Calculated properties

In4As3Sb(11-20) slab [P3m1, No. 156], t_film = 4.4 Å; GGA-PBE; E_surf: 0.3 J/m^2
BaSrCl4(101) slab [P4/mmm, No. 123], t_film = 4.1 Å; PET-OMat-S (machine-learned potential); E_surf: 0.2 J/m^2
rutile HfO2(100) slab, t_film = 9.7 Å; GGA-PBE; E_surf: 1.2 J/m^2
cuprite Cu2O(111) slab, t_film = 10.0 Å; GGA-PBE; E_surf: 0.7 J/m^2